Computed values

crystal, space group, theory, remark, ΔH_mix relative to Ti3Ni2Al (P4/mmm) and Ti3Ag2Al (P4/mmm) [meV/atom]
tetragonal Ti6NiAg3Al2, I4mm, r²SCAN, "doubtful: the cells may be in different spin or electronic states, so their differences needn't come from the stated change", 54.47